Relaxed structures from a DFT study of CF4 adsorbed on fluorinated bixbyite In2O3(111), with 3.4 bridging F per nm²

They can include metastable forms and reference structures, such as a clean host or a free molecule. Learned potentials proposed many of the starting structures, and made any amorphous part.

A slab (CF16In48O66), relaxed in r2SCAN+rVV10 with the first 43 atoms held:
131
Lattice="14.3236 0 0 -7.1618 12.4046 0 0 0 26" pbc="T T F"
F 4.151 0.143 5.001
F 12.12 3.526 5
F 5.206 8.733 5
F -0.077 6.39 5.285
F 1.662 9.144 5.285
F -1.592 9.274 5.285
O 3.451 6.006 5.653
O -3.689 6.41 5.653
O 0.231 12.391 5.653
O 8.844 3.03 5.839
O 5.36 3.228 5.839
O 7.274 6.145 5.839
O 10.521 0.148 5.889
O 2.026 3.216 5.889
O 8.93 9.039 5.889
In -1.907 5.341 6.19
In 3.485 8.084 6.189
In -1.586 11.382 6.19
In 3.672 1.929 6.34
In 7.034 1.99 6.258
In 10.812 2.217 6.339
In 9.079 5.097 6.258
In 5.365 5.315 6.258
In 6.994 8.256 6.339
In -0.003 8.269 6.433
In 1.715 5.209 6.535
In -3.512 8.311 6.535
In 1.789 11.287 6.535
In 0.351 2.24 6.654
In -5.401 10.977 6.654
In 5.042 11.591 6.654
O 1.878 0.639 6.799
O 12.827 1.309 6.797
O 6.772 10.455 6.797
O -0.246 4.362 7.107
O 3.502 10.012 7.106
O -3.265 10.432 7.107
O 5.278 0.785 7.202
O 11.001 4.179 7.202
O 5.2 7.438 7.201
O -1.668 7.31 7.318
O 1.661 7.307 7.317
O -0.001 10.191 7.318
O 7.312 2.247 8.328
O 5.447 4.946 8.329
O 8.716 5.209 8.328
O 10.553 1.845 8.535
O 3.48 2.34 8.536
O 7.445 8.218 8.535
O 1.934 4.872 8.707
O -3.913 8.29 8.707
O 1.971 11.644 8.708
O 0.293 2.021 8.834
O -5.561 11.137 8.834
O 5.26 11.65 8.834
In 2.06 0.867 9.153
In 5.42 1.287 9.208
In 12.538 1.352 9.153
In 10.494 4.05 9.208
In 5.562 7.064 9.208
In 6.88 10.184 9.152
In 0 4.138 9.312
In -3.58 10.332 9.312
In 3.573 10.336 9.313
In 7.158 4.134 9.367
In 8.757 1.205 9.464
In 3.823 4.215 9.464
In 1.782 6.921 9.471
In 8.896 6.982 9.463
In -2.064 7.397 9.472
In 0.274 10.49 9.473
O -0.295 6.248 9.785
O 1.894 9.024 9.79
O -1.604 9.538 9.786
O -1.927 3.396 9.931
O 5.18 9.039 9.929
O -3.261 12.372 9.93
O 6.878 0.05 10.125
O 10.836 5.931 10.123
O 3.759 6.421 10.125
O 5.598 3.042 10.38
O 8.885 3.327 10.379
O 6.993 6.033 10.38
O 1.664 0.965 11.297
O 12.654 0.96 11.297
O 7.163 10.478 11.296
O 9.126 0.846 11.465
O 0.255 3.932 11.517
O 3.33 4.076 11.466
O 9.022 7.479 11.465
O -3.888 10.216 11.516
O 3.628 10.66 11.519
O 1.486 6.97 11.828
O -1.883 7.625 11.798
O 0.38 10.215 11.823
In -0.356 6.037 11.97
In 2.111 9.083 11.978
In -1.763 9.687 11.973
In -1.705 3.062 12.098
In 5.364 9.396 12.097
In -3.66 12.35 12.097
In 14.322 -0.001 12.162
In 7.332 0.011 12.317
In 3.502 6.046 12.32
In 10.644 6.345 12.316
In 10.844 0.184 12.44
In 1.897 2.922 12.443
In 8.743 9.298 12.441
In 8.96 2.956 12.459
In 5.24 3.163 12.46
In 7.279 6.282 12.459
O 3.798 8.122 12.743
O -2.021 5.059 12.752
O -1.775 11.623 12.75
O 7.055 2.113 12.877
O 8.961 5.053 12.875
O 5.464 5.233 12.876
O 3.668 1.84 13.009
O 10.893 2.259 13.006
O 6.922 8.306 13.011
F 0.059 1.883 13.326
F -5.562 11.41 13.326
F 5.5 11.516 13.327
F 2.179 4.75 13.643
F -4.128 8.145 13.636
F 1.965 11.924 13.646
F -0.716 8.648 14.411
F 1.405 9.025 14.657
C 0.2 9.244 15.192
F -0.044 10.53 15.242
F 0.155 8.713 16.39
